DFT results

An iron–silicon defect pair (Fe_Ga–Si_Ga) in wurtzite GaN (No. 186) (charge 0, C1 symmetry, local vibrational mode: the 6th highest of 8, in a phonon gap) was studied in r²SCAN, where its angle between the c axis and the displacement of the defect Si atom equals 71 degrees. The band of the Si-O stretch of OH bonded to Si (mixed with the bend of OH bonded to Si; motion of the slab's own bonds; 9 modes per cell) at the reacting site before the step O-H* + Hf(OiPr)4 → O-Hf(OiPr)3* + iPrOH on hydroxylated (101) face of α-cristobalite SiO₂ with 4.9 OH nm⁻² present as single silanols (1.6 nm² surface cell) was studied in r2SCAN+rVV10 (remark: not checked against measurements), where its per-cell infrared absorption intensity for light polarized normal to the surface equals 730 km/mol. MoO2(acac)2 adsorbed on Mo(111) (acac: acetylacetonate) was studied in detailed balance with unit sticking on r2SCAN+rVV10//rev-vdW-DF2 (remark: the same calculation in rev-vdW-DF2 missed its lab check on binding energies; some starts fell apart, so it may be short-lived), where its log10 of the desorption rate constant in s⁻¹ at 200 °C equals -61.8, its log10 of the desorption rate constant in s⁻¹ at 300 °C equals -47.0 and its log10 of the desorption rate constant in s⁻¹ at 400 °C equals -36.7. Within PBEsol on rescaled r2SCAN geometries, one C atom captured by the Ti monovacancy in TiSi₂ (No. 63) (remark: not checked against measurements) is found to have a log₁₀ cv for 50% C trapping at 100 °C (cv in vacancies per host atom) of -8.2, a log₁₀ cv for 50% C trapping at 400 °C (cv in vacancies per host atom) of -4.7 and a log₁₀ cv for 50% C trapping at 800 °C (cv in vacancies per host atom) of -3.0. Within PBEsol ΔSCF on HSE06 geometries, an N atom (bonded to 2 Si at 1.63 to 1.65 Å with an angle of 117°; 2.7 Å from the defect's centre; 3.5 Å into the amorphous Si3N4 from the interface at the Ga face (0001) of GaN) at an N vacancy (charge -1; 5.1 Å into the amorphous Si3N4 from the interface at the Ga face (0001) of GaN) in a stack of Si₃N₄/GaN stack with interfaces on the polar GaN faces (remark: atoms' shifts narrowly missed their lab check; one small model of the interface; includes a wider rearrangement of the stack; atoms move off their sites; a lower structure may be missing; includes this model's interface dipole) is found to have a shift in the nitrogen 1s core-electron binding energy from its mean inside the pristine GaN of -1.91 eV, an initial-state component of the N 1s binding-energy shift, referenced to the average peak position inside the pristine GaN of -2.51 eV and a final-state contribution to the N 1s binding-energy shift relative to the mean line inside defect-free GaN of 0.60 eV. Within rev-vdW-DF2, an ordered monolayer of the thiol C12H23F3S (R-SH → RS* + H*, R = 12,12,12-trifluorododecyl, H* on a surface anion) on uncoated AlN(10-10) substrate (coverage 2.59 molecules nm⁻², 2 per surface cell) is found to have a N_gauche in the tails of 0 per cell, an average number of bonds between adsorbate and surface, Nb of 2 per molecule and an average adsorbate–substrate bond length d(S–Al) of 2.47 Å. Hf₀.₅Zr₀.₅O₂:Ho (Pca2₁, 18.8% cation-site substitution, 4.69% of O sites vacant for charge balance) (zero stress, single Hf₁₃Zr₁₃Ho₆O₆₁ SQS, single domain, axis 1 ∥ long axis, axis 3 ∥ P (fluorite reference)) was studied in GGA-PBEsol (remark: not checked against measurements; the polar phase is strongly distorted; a more distorted form of the stress-free polar phase is lower; functionals disagree widely), where its 33 component of the piezoelectric stress tensor e equals -0.18 C/m2. Within LAK on r2SCAN+rVV10 geometries, 2H-WS2 (P63/mmc) with F on 2.08% of the S sites (7.7×10²⁰ cm⁻³) (bulk layered crystal, periodic array of neutral dopants, at the undoped r2SCAN+rVV10 lattice, site symmetry m, no spin-orbit coupling) (remark: not checked against measurements) is found to have a theoretical intrinsic band gap of the host material of 1.193 eV. Within r2SCAN ΔSCF on r2SCAN+rVV10 geometries, a C atom (bonded to 2 H, C and Al; one of 3 alike) of intact adsorbed AlEt3 on bare MgO (100) substrate (areal coverage of 0.71 per square nanometer) (remark: its lab check passed, but had no case like this) is found to have a BE(C 1s) relative to E_vac of the surface prior to adsorption (single-line experimental calibration) of 287.69 eV. An In atom (neighbours O at 2.06, 2.08, 2.09, 2.16 and 2.19 Å; nearest metal In at 3.13 Å; 2.45 Å from the defect) at an O vacancy (charge +2; the missing O was bonded to 3 In; nearest metals In at 2.4 Å, In at 2.6 Å, In at 2.8 Å, In at 2.8 Å and Ga at 2.9 Å) in amorphous InGaO_x (In/Ga = 3/1) was studied in r²SCAN (remark: such values missed their lab check, which had only other elements; a learned potential made the glass), where its quadrupole coupling constant C_Q of ¹¹⁵In equals 223 MHz and its ηQ equals 0.61. Within RPBE, an intact Hf-O bond near the interface of amorphous HfO₂ on single-layer WS₂ (2.2 Å into the amorphous HfO2 from interface 1, total charge 0, reaction: Hf-O + HF → Hf-F + H-O) (remark: one path at one site in one model; a doubtful saddle; no saddle lies above both ends; not checked against measurements) is found to have an activation energy of the reverse reaction of 1.34 eV. One impact of a neutral 25 eV Xe atom on bare TiN(100) slab (normal impact, 0.1 Å off the highest Ti site, straight-line path 0.10 Å from an Ti 0.2 Å beneath the top and 0.10 Å from an N 2.2 Å beneath the top, slab temperature 0 K, depth zero at the host's top atom, positive beneath and negative above it) was studied in r2SCAN molecular dynamics (remark: one trajectory, not a mean), where its potential energy change at 277 fs equals 5.32 eV. Within HSE, H_i close to the Si(001)–Si₄O₅N₂ boundary (1.3 Å on the Si side of interface 1, coordinated by 1 N at charge +1 and by 1 Si at charge -1) (remark: one site in one model; its depth differs with its charge) is found to have a M_tot (spin) for charge state +1 of 0.00 μB, a closest-neighbor bond length of the H atom, to N, charge state +1 of 1.034 Å and a net atomic charge on the H atom from IAO population analysis, charge state +1 of 0.33 e. Ga migration by the vacancy mechanism in TaSi2 (P6222) (on Si's site, paired with a vacancy of Si) was studied in r²SCAN, where its QTAIM (Bader) net atomic charge of Ga at the saddle point equals -0.18 e, its transition-state gallium magnetic moment equals 0 μB, its saddle-point relaxation volume equals 2.4 Å³, its minimum Ga-Si distance at the transition state equals 2.57 Å and its minimum Ga-Ta distance at the transition state equals 2.64 Å. Within r2SCAN+rVV10//rev-vdW-DF2, *AlH(CH₃)₂Cl + *TiCl₃ → *Ti(CH₃)Cl₃ + *AlH(CH₃)Cl on Al-terminated Al₃Ti(110) (remark: the same calculation in rev-vdW-DF2 missed its lab check; may include the slab's own magnetism; a lower path, on which other bonds change too, may exist) is found to have an activation barrier from reactants adsorbed at infinite separation of 0.86 eV. the TS of the silylation SnCl₄(g) + Si₂Cl₆(g) → Sn(SiCl₃)Cl₃(g) + SiCl₄(g) (singlet PES) was studied in ωB97X-D3(BJ), where its imaginary frequency magnitude equals 172 1/cm, its additional inter-reactant Sn–Si bond distance equals 2.93 Å, its Mayer bond order for the additional inter-reactant Sn-Si bond equals 0.25, its additional inter-reactant Sn–Cl bond distance equals 3.08 Å, its Mayer bond order for the additional inter-reactant Sn-Cl bond equals 0.15 and its Hirshfeld charge of the first reactant fragment equals -0.07 e.